At the DFT-PBEsol level, a neutral Al vacancy in V2AlN (P63/mmc) (32-atom cell, from the pure elements) shows a defect formation energy of 2.51 eV.

According to r2SCAN+rVV10, a neutral Pt vacancy in Nb2PtNi (P4/mmm) (32-atom cell, from the pure elements) has a defect formation energy of 3.93 eV.

At the mBEEF level, a neutral Nb vacancy (V_{Nb}) in WNbTe4 (P-3m1, no. 164) (48-atom supercell, elemental reference states) (remark: doubtful: it includes the strain energy of another functional's geometry) shows a defect formation energy of 2.60 eV.

At the PET-OMat-S (machine-learned potential) level, a neutral Y vacancy (V$_{\mathrm{Y}}$) (next to 4 Ni and 4 Ru) in Ni$_3$RuY$_4$ (P4/mmm) (32 atoms per supercell, pure elements as reference) shows a defect formation energy of 3.42 eV.

According to MACE-MPA-0 (machine-learned potential), a neutral C vacancy (V$_{\mathrm{C}}$) in CuSc$_4$C$_2$Sb (P$\bar{6}$m2) (32 atoms per supercell, pure elements as reference) has a defect formation energy of 1.59 eV.

At the r2SCAN+D3(BJ) level, a neutral He interstitial (He$_{\mathrm{i}}$) in Au$_3$TlO$_6$ (C2/m) (30 atoms per supercell, pure elements as reference) shows a defect formation energy of 0.49 eV.

At the DFT (LDA) level, a neutral Te vacancy (V$_{\mathrm{Te}}$) (site 2 of 2) in Cu$_2$Tl$_2$GeTe$_4$ (Fmm2) (36 atoms per supercell, pure elements as reference) (remark: doubtful: it includes the strain energy of another functional's geometry) shows a defect formation energy of 1.50 eV.

At the DFT-PBEsol level, a neutral Al vacancy (V$_{\mathrm{Al}}$) (site 1 of 2) in AlH$_3$ (Cmcm) (Al-rich case, periodic cell with 72 atoms) shows a defect formation energy of 3.61 eV.

At the r2SCAN+SOC level, a neutral C interstitial in Au9Ag2Sn (P4/mmm) (24-atom cell, from the pure elements) (remark: doubtful) shows a defect formation energy of 3.88 eV.

According to DFT-r2SCAN, a neutral Pt vacancy (V$_{\mathrm{Pt}}$) (6-fold site) in AlPtTh (P31m) (54 atoms per supercell, pure elements as reference) has a defect formation energy of 4.49 eV.

At the r2SCAN+SOC level, a neutral Zn vacancy (V$_{\mathrm{Zn}}$) (8-fold site) in Zn$_4$YSr$_3$ (P4/mmm) (32 atoms per supercell, pure elements as reference) (remark: doubtful: it includes the strain energy of another functional's geometry) shows a defect formation energy of 0.52 eV.

At the DFT-PBEsol level, a neutral P self-interstitial (P$_{\mathrm{i}}$) in Ga$_3$PAs$_2$ (Pm) (24 atoms per supercell, pure elements as reference) shows a defect formation energy of 3.05 eV.

At the DFT-PBEsol level, a neutral Ca vacancy (V$_{\mathrm{Ca}}$) in ordered Sr$_{0.5}$Ca$_{0.5}$Ag (Pmma) (32 atoms per supercell, pure elements as reference) shows a defect formation energy of 2.01 eV.

At the mBEEF level, neutral Cr on the Sc site (Cr$_{\mathrm{Sc}}$) in Cr$_2$Sc$_2$CSi$_2$ (C2/m) (28 atoms per supercell, pure elements as reference) (remark: doubtful: it includes the strain energy of another functional's geometry) shows a defect formation energy of 2.52 eV.

According to DFT-PBEsol, neutral Sb on the Pd site (Sb$_{\mathrm{Pd}}$) (site 1 of 5) in Au$_3$Pd$_{12}$Sb (P4/mmm) (32 atoms per supercell, pure elements as reference) (remark: doubtful) has a defect formation energy of -1.39 eV.

According to r2SCAN+SOC, a neutral H interstitial in Sc4Pt2AuAg (R-3m) (32-atom cell, from the pure elements) (remark: doubtful: it includes the strain energy of another functional's geometry) has a defect formation energy of 0.01 eV.

According to PET-OMAD-S (machine-learned potential), a neutral Mg-on-Au antisite in Mg2Au (Pnma) (24-atom cell, Au-rich) has a defect formation energy of 2.48 eV.

At the DFT-PBEsol level, a neutral As vacancy (V$_{\mathrm{As}}$) in AuTi$_6$As$_2$ (P31m) (27 atoms per supercell, pure elements as reference) shows a defect formation energy of 4.51 eV.

According to DFT-PBEsol, neutral Zr on the Hf site (Zr$_{\mathrm{Hf}}$) in ZrHfO (P3m1) (27 atoms per supercell, pure elements as reference) has a defect formation energy of -0.01 eV.

At the PET-OMat-S (machine-learned potential) level, a neutral Ga vacancy (V$_{\mathrm{Ga}}$) (site 2 of 3) in Ga$_4$PtRh$_3$Sr$_2$ (P$\bar{4}$m2) (30 atoms per supercell, pure elements as reference) shows a defect formation energy of 1.98 eV.

At the DFT-r2SCAN level, neutral In on the B site (In$_{\mathrm{B}}$) in Al$_2$InBP$_4$ (Pm) (32 atoms per supercell, pure elements as reference) shows a defect formation energy of -1.67 eV.

At the PET-OMat-S (machine-learned potential) level, a neutral Mn vacancy (V$_{\mathrm{Mn}}$) (site 1 of 3) in Pt$_2$CoFe$_6$Mn$_3$ (Pmm2) (48 atoms per supercell, pure elements as reference) shows a defect formation energy of 1.72 eV.

According to DFT-r2SCAN, a neutral Br vacancy (V$_{\mathrm{Br}}$) in ordered NaBr$_{0.25}$I$_{0.75}$ (Pm$\bar{3}$m) (32 atoms per supercell, pure elements as reference) has a defect formation energy of 4.50 eV.

At the DFT-HSE06 level, neutral Te on the S site (Te$_{\mathrm{S}}$) in a sheet of ordered In$_{0.5}$Ga$_{0.5}$S$_{0.5}$Te$_{0.5}$ (36 atoms per supercell, pure elements as reference) shows a defect formation energy of 0.34 eV.

According to DFT-PBEsol, a neutral Pt vacancy in Nb2PtSi2 (C2/m) (30-atom cell, from the pure elements) has a defect formation energy of 1.70 eV.

According to PET-OMAD-S (machine-learned potential), a neutral Sc-on-As antisite in SrScAs (P4/nmm) (48-atom cell, from the pure elements) has a defect formation energy of 4.66 eV.

According to r2SCAN+rVV10, a neutral Ti vacancy (15-fold site) in Ti3Ni2Si3 (Cmcm) (48-atom cell, from the pure elements) has a defect formation energy of 3.72 eV.

According to DFT-HSE06, a neutral Te vacancy (site 1 of 2) in Ge4SSeTe2 (R3m) (32-atom cell, from the pure elements) (remark: doubtful: it includes the strain energy of another functional's geometry) has a defect formation energy of 1.76 eV.

According to PET-OMat-S (machine-learned potential), a neutral Pd-on-Mo antisite in PdMoP2 (P63/mmc) (32-atom cell, from the pure elements) has a defect formation energy of 1.68 eV.

According to rMS-RPBEl, a neutral Mg vacancy in Li2MgZnN2 (R3m) (24-atom cell, from the pure elements) has a defect formation energy of 3.97 eV.

According to DFT-HSE06, a neutral S vacancy (site 2 of 3) in Pb2Sn4S3Se3 (P3m1) (36-atom cell, from the pure elements) (remark: doubtful: it includes the strain energy of another functional's geometry) has a defect formation energy of 1.57 eV.

According to DFT-PBEsol, a neutral S vacancy (V$_{\mathrm{S}}$) (next to 3 Cd and 1 Mg) in ordered Mg$_{0.5}$Cd$_{0.5}$S$_{0.75}$Te$_{0.25}$ (R3m) (32 atoms per supercell, pure elements as reference) has a defect formation energy of 3.28 eV.